Calculated properties

1. initially bare TiN(100), then modified (N replaced by 2 O: 2.8 per nm²), recoil ejection of TiO3 from the surface, kick along the outward normal to the group TiO3 as a whole with ligands that it shared with its neighbours, which has 3 Ti-N and 8 O-Ti bonds to the surface and whose Ti lies 1.64 Å below the highest atom, 0.71 nm² cell at 0 K, one trajectory after a recoil of 19.26 eV: r2SCAN molecular dynamics peak restoring force on the TiO3 group 8.24 eV/Å, height gain of the TiO3 at peak restoring force 1.19 Å, off-normal angle of the TiO3 trajectory as it gets clear of the surface 0 deg, parallel kinetic energy E_∥ of TiO3 on clearing the surface 0.00 eV, KE_rot + KE_vib of TiO3 as it clears the surface 0.18 eV, slab kinetic energy at the moment of TiO3 escape 2.34 eV
2. the reaction CH3CH2CH2* → CH3CH2CH* + H* on Mo/Si-terminated tetragonal MoSi2(110): rev-vdW-DF2 (remark: this method missed its lab check) activation energy (E_a) relative to the adsorbed reactant state 0.59 eV
3. HCHO(ads) → HCO(ads) + H(ads) on Ru(0001) at a F precoverage of 11.8 nm⁻², surface cell area 1.02 nm²: rev-vdW-DF2 (remark: this method missed its lab check on clean surfaces' barriers; the barrier may be far too high, as the path may not begin at the reactant's lowest pose; any barrier to entering the layer is left out) E_a,app (from the gas-phase reactant) -0.10 eV
4. gaseous ZnMe(tBu), name: (tert-butyl)(methyl)zinc: G0W0@ωB97X-D3(BJ)//ωB97X-D3(BJ) binding energy of occupied level 1, counted from the highest, with levels of like energy grouped 8.5 eV
5. wurtzite Zn0.67Mg0.33O with Si on 2.08% of the cation sites and compensating vacancies on 2.08% of the cation sites, stress-free, one quasi-random Zn30Mg16SiO48 cell, single domain: HSE06 (remark: not checked against measurements) elastic modulus C11 191 GPa, elastic modulus C12 101 GPa, elastic modulus C13 91 GPa, elastic modulus C33 182 GPa, elastic modulus C44 45 GPa
6. the reaction CNH2* → NH2* + C* on Al-terminated D023-ZrAl3(110): rev-vdW-DF2 (remark: this method missed its lab check) activation energy (E_a) relative to the adsorbed reactant state 0.65 eV
7. zircon (ZrSiO4), H–F complex (H_i–F_O), charge -1, spin 1/2, about C1 symmetry, nucleus: O with 1 Si at 1.61 Å and 2 Zr at 2.19 Å, 2.19 Å from the atom with the most spin, the lower in isotropic coupling's size of 2 such: HSE06 (remark: the sign means little, as η is near 1) electric quadrupole interaction constant eQV_zz/h of O-17 -2.80 MHz, asymmetry parameter η 0.93
8. alpha-quartz SiO2 (P3221), Mg on Si's site next to a vacancy of O, net spin 1 μB at charge -1 and 0 μB at charge -2, in a metastable form at charge -2: DD-r2SCAN ΔQ (-1/-2) 3.05 amu^½ Å, max. atomic displacement, -1/-2 0.37 Å
9. a-InGaO (In:Ga = 2:1), O atom (bonded to 3 In and 1 Ga; 2.90 Å from the defect) at interstitial H (charge -1; as a hydroxyl; nearest metals In at 2.6 Å, In at 2.8 Å, In at 2.8 Å, In at 2.8 Å and Ga at 2.8 Å): HSE06 on r2SCAN geometries (remark: such values missed their lab check; a learned potential made the glass; metals trap two of the electrons, and in HSE06 such forms are almost never as stable as charge +1; includes a lasting rearrangement of the glass) ¹⁷O NMR quadrupolar coupling parameter C_Q 2.22 MHz
10. germanium dangling bond with two Si back-bonds and one Ge back-bond near the SiO2/Si0.75Ge0.25(001) interface, Si0.75Ge0.25 relaxed, 1.4 Å into the Si0.75Ge0.25 from interface 1, total charge 0, reaction: Ge• + H2O → Ge-OH + H: r2SCAN+rVV10 + transition-state theory with a kT/h prefactor (remark: one path at one site in one model; the released atom ends up bonded, not free; more than one step, with one saddle converged; not checked against measurements) log10 of the ZPE-corrected forward rate constant in s⁻¹ at 125 °C -4.9, log10 of the ZPE-corrected forward rate constant in s⁻¹ at 400 °C 2.6
11. gaseous Mo(CO)5(N2), name: pentacarbonyl(dinitrogen)molybdenum: G0W0@ωB97X-D3(BJ)//ωB97X-D3(BJ) (remark: not checked against measurements) binding energy of occupied level 1, counted from the highest, with levels of like energy grouped 8.1 eV, binding energy of occupied level 2, counted from the highest, with levels of like energy grouped 8.3 eV, binding energy of occupied level 3, counted from the highest, with levels of like energy grouped 13.8 eV, binding energy of occupied level 4, counted from the highest, with levels of like energy grouped 14.3 eV, binding energy of occupied level 5, counted from the highest, with levels of like energy grouped 15.3 eV, binding energy of occupied level 6, counted from the highest, with levels of like energy grouped 15.4 eV
12. wurtzite AlN (P63mc), Be on Al's site next to Si on Al's site, in its lowest form at each charge: HSE06 (remark: not checked against measurements) lowest principal value of the defect elastic dipole, q = +1, Fermi energy at the valence-band maximum (expansion positive) -11.7 eV, intermediate principal component of the defect elastic dipole in charge state +1, Fermi energy at the valence-band maximum, positive for a defect that expands the host -11.7 eV, highest principal component of the elastic dipole tensor, P_max (charge state +1, Fermi level at the valence band maximum, positive for expansion of the host) 2.0 eV
13. bixbyite Y2O3, Zr–Si complex (Zr_Y–Si_Y), charge +1, spin 1/2, on the Y site with 6 O at a mean 2.28 Å and the Y site with 6 O at a mean 2.28 Å, about C1 symmetry, nucleus: O with 3 Y at 2.25 to 2.28 Å and 1 Zr at 2.27 Å, 2.27 Å from the atom with the most spin: DD-PBE0 on HSE06 geometries (remark: this charge is never the stable one) ¹⁷O isotropic hyperfine coupling constant -12.8 MHz, ¹⁷O dipolar hyperfine coupling T (A∥ = a_iso + 2T) -4.50 MHz, electric quadrupole interaction constant eQV_zz/h of O-17 -1.28 MHz, net unpaired spin inside the atomic Voronoi polyhedron 0.070 electrons
14. diamond-cubic Ge (No. 227), C-vacancy complex (V_Ge–C_Ge), at the measured lattice, charge -3, spin 1/2, about Cs symmetry, nucleus: Ge with 1 C at 1.99 Å and 3 Ge at 2.49 to 2.51 Å, 1.99 Å from the atom with the most spin, mean of 3 alike: HSE06 (remark: the isotropic part lacks core polarization) ⁷³Ge hyperfine principal value A_1 (ordered by increasing magnitude) 11.1 MHz, intermediate-magnitude principal value of the ⁷³Ge hyperfine tensor 12.4 MHz, ⁷³Ge principal hyperfine coupling constant (largest in magnitude) 13.0 MHz
15. H:Si0.5Ge0.5(100)-2×1 with both atoms of every dimer singly H-terminated, band of the bend of GeH bonded to Ge and two Si (2 modes per cell) at the reacting site after the step Si-H* + HfCl4 → Si-HfCl3* + HCl, cell area 1.2 nm²: rev-vdW-DF2 (remark: not checked against measurements; one random arrangement of the alloy; the product may have lower forms) IR intensity per cell from the dynamic dipole normal to the surface 0.5 km/mol
16. solid Ca(C13H22N)2 (C13H22N has SMILES Cc1c(C)c(CCN(C)C)[c-](C)c1C), molecular solid in R-3c, primitive cell of 6 formula units, assumed to pack like the corresponding barium compound: PBE0-D4//rev-vdW-DF2 (remark: the same calculation in rev-vdW-DF2 missed its lab check on differences between like compounds) sublimation energy at 0 K without ZPE 118.2 kJ mol⁻¹, sublimation enthalpy at 298 K from the static energy with a −2RT correction 113.2 kJ mol⁻¹, D4 dispersion contribution to the static sublimation energy 129.8 kJ mol⁻¹
17. amorphous oxide with a metal composition of In:Ga:Zn = 4:1:1, In atom (with a share of the trapped electrons; neighbours O at 2.14, 2.15, 2.19 and 2.23 Å; nearest metal In at 2.87 Å; 2.23 Å from the defect) at an O vacancy (charge 0; the missing O was bonded to 3 In and 1 Zn; nearest metals In at 1.9 Å, In at 2.2 Å, Zn at 2.5 Å, In at 2.6 Å and Ga at 3.2 Å): r²SCAN (remark: a learned potential made the glass) s-electron gain inside the atomic sphere vs. the same atom with no defect 0.09
18. reaction Si2H6* → 2 SiH3* on Co/Si-terminated CoSi(100) precovered with 1.9 (EtCp) per nm², surface cell area 1.56 nm²: rev-vdW-DF2 (remark: this method missed its lab check on clean surfaces' barriers; the barrier may be too high, as the path starts above the reactants' lowest state; a lower path, on which other bonds change too, may exist; the clean surface's value is doubtful; the clean surface's cell may differ in width) coverage-induced shift of the transition-state energy from its clean-surface value, both relative to the gas phase 0.64 eV
19. atomic fluorine incorporated interstitially just below the Si-terminated (021) facet of ZrSi2, axes c < a < b, the most weakly bound atom of an adsorbed layer of 4.9 F atoms/nm² (3 per cell), with the others left on the surface, most stable site 2.58 to 5.16 Å deep: rev-vdW-DF2 maximum host displacement Δr_max due to all F atoms in the cell 0.86 Å, lattice distortion energy of the host per cell, induced by all F atoms together 2.00 eV
20. Sn_i in amorphous Ta2O5, defect charge +3, E_F at mid-gap, mean over cells (lowest-energy site in each): r2SCAN+rVV10 on r2SCAN geometries (remark: not checked against measurements; a learned potential made the glass; the glass settled further in some cells) solution energy with bulk tin as the reference state -0.62 eV, solution energy relative to an isolated Sn atom -4.01 eV
21. amorphous Ga-Zn oxide (Ga:Zn = 5:1), Ga atom (bonded to 5 O at 1.92 to 1.97 Å), defect-free, quenched sample 4: r²SCAN (remark: such values missed their lab check; a learned potential made the glass) gallium-71 quadrupolar coupling C_Q 22.4 MHz, electric field gradient asymmetry parameter 0.32
22. dissociation of adsorbed Ti(C6H6)2 into adsorbed Ti(C6H6) and C6H6 on Si-terminated C49 TiSi2(021) (lattice parameters a < c < b): optB88-vdW//rev-vdW-DF2 (remark: this method puts whole depositions too far uphill) reaction energy relative to isolated adsorbed species, without coadsorbate interactions -2.12 eV
23. Ta4N5 (No. 87), H at a vacancy trap on the Ta sublattice, H adjacent to 1 N, relative to the defect-free crystal and gas-phase H2, pure Ta as reservoir for the removed Ta: r2SCAN+rVV10 on rescaled r2SCAN geometries (remark: not checked against measurements) E_sol (no ZPE) 2.14 eV, dissolution energy with r2SCAN zero-point correction 2.30 eV
24. alpha-Al2O3 (No. 167), Re-for-Al substitution, M_tot = 0 μ_B at q = +4, M_tot = 1 μ_B at q = +3: HISS + one-dimensional multiphonon theory with HSE06 coupling (remark: an unsure charge correction; the repulsion is overstated; such values missed their lab check badly, and real capture can be far faster) σ_p (direct multiphonon, 300 K, q = +3) 1.6e-24 cm²
25. isolated Sb adatom on the clean (001) surface of tetragonal β-Mo2N-type W2N: transition-state theory on r2SCAN+rVV10 with rev-vdW-DF2's prefactor (remark: this method missed its lab check on barriers; the slab's magnetism may be an artefact; the surface is metastable, as it has a lower form) site-to-site jump frequency per path along the easiest direction at 25 °C 4.3e-19 s⁻¹, site-to-site jump frequency per path along the easiest direction at 100 °C 7.2e-13 s⁻¹, site-to-site jump frequency per path along the easiest direction at 250 °C 9.1e-06 s⁻¹, site-to-site jump frequency per path along the easiest direction at 400 °C 0.079 s⁻¹
26. interstitial Ni atom in amorphous SiOC with 9% C and no H, net charge 0, mean of per-cell minimum-energy sites: r2SCAN+rVV10 on r2SCAN geometries (remark: not checked against measurements; the glass is a bond-switching model) solution energy with bulk nickel as the reference state 2.00 eV, solution energy relative to an isolated Ni atom -2.85 eV
27. perovskite SrZrO3 with 1 In for Zr and 1 F for O in 8 formula units, lowest arrangement found, stress-free, space group P1: r2SCAN+rVV10 (remark: not checked against measurements) ⟨Sr–X⟩ bond length 2.657 Å, min. Sr bond length 2.472 Å, effective coordination number of Sr 7.6, maximum displacement of strontium atoms from their ideal sites 0.22 Å, ⟨Zr–X⟩ bond length 2.095 Å, min. Zr bond length 1.955 Å
28. aqueous cleavage of the Si-O bond of Si(OH)3-OB(OH)3⁻ (a cluster model of borosilicate glass) by two HF, 1 M pre-complexed etchant, +3 explicit H2O, associative route, alternative to the lowest route found: r2SCAN-D4/SMD//B3LYP-D4 (remark: this method missed its lab check) activation free energy at 25 °C (largest rise from the reactants or any earlier minimum) 68.4 kJ mol⁻¹
29. bare (110)-oriented W, band of the antisymmetric C-H stretch of CH3 bonded to C (the lower in wavenumber of 2 such; 2 modes per cell) at the reacting site after the step Ru(dmbd)(CO)3 → Ru(dmbd)(CO)2* + CO* (dmbd = 2,3-dimethylbutadiene), cell area 1.1 nm²: r2SCAN+rVV10 (remark: the product may have lower forms) mean length of the bonds involved in the stretch 1.095 Å, Cartesian harmonic force constant k coupling the two atoms along their bond 29.1 eV/Å²
30. a free-standing (011) film of 6 cation layers cut from polar orthorhombic (Pca21) HfO2, polar axis c, 1×2 cell, with 1 × (O²⁻ added on the positive face and O²⁻ taken off on the negative face) per 74 Å² cell: r2SCAN on r2SCAN+rVV10 geometries (remark: not checked against measurements; the bare film is only metastable) (E − E_bare)/N for N charge pairs placed on the film's surfaces -2.166 eV
31. amorphous In-Zn oxide (In:Zn = 2:1), O atom (bonded to 3 In and 1 Zn; to 2 In and 1 Zn without the defect; 3.54 Å from the defect) at interstitial H (charge +1; as a hydroxyl; nearest metals Zn at 2.3 Å, Zn at 2.4 Å, In at 2.7 Å, Zn at 2.9 Å and In at 2.9 Å): r²SCAN (remark: not checked against measurements; a learned potential made the glass; without the cell's charged background, about 0.2 eV higher per unit of positive charge; with the core hole its sign may differ) ΔE_B(O 1s, initial state) with respect to the pristine-film O average 0.50 eV, initial-state O 1s core-level shift (CLS) from the same atom's binding energy in the pristine structure -0.10 eV
32. ordered Mg0.75Cd0.25Te (No. 215), interstitial Al atom, ordered phase of the alloy: DD-RSH-CAM (remark: a lower state may be missing; spin-orbit coupling matters here, and is left out; this method missed its lab check) (+1/+3) transition level above the valence band 1.43 eV, (+1/+3) transition level below the conduction band 1.92 eV, (-1/+1) transition level above the valence band 2.87 eV, (-1/+1) transition level below the conduction band 0.48 eV